Simulation summary

With DFT (PBEsol), we obtain for the point defect Au_{Sn} (site 2 of 2) in Pb2Sn4Se3Te3 [P2/m, No. 10] (sublattice concentration 1/8) a substitution energy of 1.18 eV.
With MACE-MPA-0 (machine-learned potential), we obtain for the point defect Ag_{Cd} in CaCdGeP2 [P6_3mc, No. 186] (sublattice concentration 1/6) a substitution energy of 0.52 eV.